First-principles data

HISS gives a neutral S vacancy (site 2 of 2) in La₆RhP₂S₃ [No. 12] (cell size N_atoms = 36) a density of states within about 0.4 eV of the Fermi level of 0.438 states/eV per atom.